DFT results

Compound & Space group & Theory & Remark & Maximum zone-center phonon frequency (no LO-TO splitting) [cm^-1] \\
\hline
LiZnAsO$_{4}$ & No. 82 & HSE06 & without LO-TO splitting & 841 \\